First-principles data

According to DFT (PBE), TaNbN2 (space group Pm) (+2% biaxial strain in the (001) plane) has a density of states N(E) averaged over approximately EF ± 0.4 eV of 0.082 states/eV per atom, a strain-induced change in total energy of 18.82 meV per atom and an average in-plane stress (tensile positive) of 13.67 GPa.